Computed values

formula & space group & case & functional & remark & result \\
\hline
TiV$_3$Mo$_2$C$_3$ & P3m1 & - & PBEsol & - & volume 11.4 Å³/atom \\
Y$_2$AgSn & Fm$\bar{3}$m & - & HSEsol & - & DOS near E$_F$ (about ±0.2 eV) 0.597 states/eV per atom; average Fermi velocity 3.708 10⁵ m/s \\
Ti$_2$Ni & I4/mmm & under biaxial strain of +2.4% in the (001) plane & r2SCAN & without LO-TO splitting & highest Γ-point phonon frequency 325 1/cm \\
Sn2HfSiO6 & R3 & -1% biaxial strain in the (0001) plane & rVV10 & - & lowest optical-branch frequency at the BZ center (negative for an imaginary mode) 110.8 1/cm \\